First-principles data

| Compound | Case | Theory | Remark | VBM relative to the vacuum level above (at 0.20 of the way from Γ to K) [eV] | Layer 1 character of the valence-band maximum (bottom layer = 1) [%] | Layer 2 character of the valence-band maximum (bottom layer = 1) [%] | Conduction band minimum at M relative to the top vacuum level [eV] | Layer 1 character of the conduction-band minimum (bottom layer = 1) [%] | Layer 2 character of the conduction-band minimum (bottom layer = 1) [%] |
|---|---|---|---|---|---|---|---|---|---|
| a parallel bilayer of GaSe-type AlS on GaS in AbbA BccB stacking | sites lettered from the bottom, anions in capitals, strained to a common lattice | HSE06 on r2SCAN+rVV10 geometries | not checked against measurements | -6.533 | 56 | 44 | -3.953 | 5 | 95 |